## substrate-free Hf0.5Zr0.5O2 film 5 cation layers thick, cut parallel to the (-111) plane of the monoclinic P21/c crystal, alternating Hf and Zr planes, 1 HCl adsorbed per 44 Å² cell on each surface
LDA on r2SCAN+rVV10 geometries results
remark: not checked against measurements
surface energy (mean of both faces, relative to the crystal and free HCl at 0 K): 0.5 J/m^2
E_form from bulk monoclinic P21/c and free molecular HCl at 0 K: 144.8 meV per cation
mean HCl uptake energy per molecule, relative to the adsorbate-free film (negative if downhill): -2.234 eV

## a free-standing (111) film of 5 cation layers cut from non-polar orthorhombic (Pbcn) HfO2, indexed on a 4.9 × 5.7 × 5.2 Å cell, with 2 × (O replaced by 2 F) on each face per 48 Å² cell
r2SCAN on r2SCAN+rVV10 geometries results
remark: not checked against measurements
surface energy (mean of both faces, relative to the crystal and free HF and H2O at 0 K): -0.2 J/m^2
E_form referenced to monoclinic P21/c bulk and free molecular HF and H2O at 0 K: 22.1 meV per cation
bulk energy of the parent phase with respect to monoclinic P21/c bulk: 92.7 meV per cation
E(products) − E(reactants) per O replaced by 2 F when the clean slab reacts with HF and liberates H2O: -2.587 eV
magnitude of the vacuum potential step across the slab: 0.00 eV

## CoSi2, (2 2 1) face, fluorite-type, no reconstruction, stepped surface with (111) terraces ending in a full Si-Co-Si layer, edge termination ranked third in stability by PBEsol at the midpoint of the chemical potential range, minimum coordination number 4 (on Co), Si-deficient by 1 atom per period with respect to the crystal and its terraces
RPBE on rescaled PBEsol geometries results
remark: not checked against measurements
surface energy (chemical potentials midway between the pure elements' limits): 1.7 J/m^2

## Si3Ti5 (space group P63/mcm), (10-10) face, outer planes as cut: Ti2/Ti2Si2/Ti2/Ti2 at depths of 0.0/1.6/3.2/3.8 Å
rev-vdW-DF2 results
remark: not checked against measurements
surface energy (at mid-range chemical potentials): 2.8 J/m^2
surface energy (Si-poor limit): 2.7 J/m^2
surface energy (Si-rich limit): 3.0 J/m^2